DFT results

crystal  system  method  remark  zinc-67 quadrupolar coupling C_Q [MHz]
amorphous InGaZnO4 quenched at 270 K/ps  Zn atom (bonded to 4 O; 3.54 Å from the defect) at interstitial H (charge -1; as H on metal; nearest metals Ga at 1.6 Å, Ga at 2.0 Å, In at 2.6 Å, Zn at 3.5 Å and Zn at 3.5 Å)  HSE06 on r2SCAN geometries  such values missed their lab check; a learned potential made the glass; usually not the lowest form at this charge  16.6